- wurtzite AlN in P63mc, O on N's site next to interstitial H, charge +1, spin 1/2, about Cs symmetry, nucleus: N with 4 Al at 1.87 to 1.90 Å, 2.33 Å from the atom with the most spin, mean of 2 alike: r2SCAN on HSE06 geometries (remark: this charge is never the stable one) e²Qq/h (¹⁴N) 0.22 MHz, net unpaired spin inside the atomic Voronoi polyhedron 0.063 electrons